Calculated properties

| crystal | case | theory | remark | apparent activation energy relative to the separated reactants [eV] | Ea from the adsorbed state [eV] |
|---|---|---|---|---|---|
| a-SiO2 slab with 4.1 surface OH per nm² | reaction [C4H10O3P]* + Ru(dmbd)(CO)3 → [C4H10O3P]Ru(dmbd)(CO)2* + CO (Ru(dmbd)(CO)3 = tricarbonyl(2,3-dimethylbutadiene)ruthenium) at a full inhibitor layer of butylphosphonic acid (bound by BuPO3H2 + OH* → PC4H10O3* + H2O; 3.4 per nm²), less one molecule per cell,, cell footprint 1.45 nm² | HSE06-D3(BJ)//r²SCAN+rVV10 | not checked against measurements; a higher saddle may lie on the way; an unconfirmed saddle; one patch of a glass that a learned potential made; the reference layer relaxed to a lower form; the slab has a lower form | 0.97 | 1.81 |